According to ωB97M-V on a saddle from the learned potential OrbMol-v2, the abstraction GeCl2(g) + GeH3(g) → GeCl(g) + GeH3Cl(g) (remark: not checked against measurements; DFT didn't confirm this saddle) has a transition-state electronic energy relative to the separated reactants (doublet path) of -7.1 kJ/mol.

According to PBE0-D3(BJ) on a saddle from the learned potential OrbMol-v2, MoBr4 + CH3CH2I → Mo(C2H5)Br4I (gas phase, oxidative addition) (remark: not checked against measurements; DFT didn't confirm this saddle; backside and radical paths weren't searched) has a transition-state electronic energy relative to the separated reactants (triplet path) of 158.5 kJ/mol.